DFT results

cubic TiN (100)/4H SiC (10-10) stack | r2SCAN+rVV10 (remark: this method failed a lab check: work of separation) | interface separation energy 1.90 J/m^2